First-principles data

amorphous Ga2O3, O atom (bonded to 3 Ga; 3.61 Å from the defect) at an O vacancy with one H 2.5 Å away (charge -1; as H on metal; the missing O was bonded to 3 Ga; the metals nearest to the vacant site are Ga at 1.1 Å, Ga at 1.6 Å, Ga at 2.5 Å, Ga at 3.1 Å and Ga at 3.4 Å) by LAK on r²SCAN geometries (remark: such values missed their lab check; a learned potential made the glass; metals trap two of the electrons) -> oxygen-17 quadrupolar coupling C_Q 4.58 MHz
amorphous oxide of In and Zn in the atomic ratio 1:1, O atom (bonded to 1 In and 2 Zn; 3.82 Å from the defect) at an O vacancy holding two H (charge +2; as one H on metal and a hydroxyl; the missing O was bonded to 3 In and 1 Zn; nearest metals Zn at 1.8 Å, In at 2.2 Å, In at 2.3 Å, In at 2.8 Å and In at 3.0 Å) by HSE06 on r²SCAN geometries (remark: such values missed their lab check; a learned potential made the glass) -> oxygen-17 quadrupolar coupling C_Q 3.52 MHz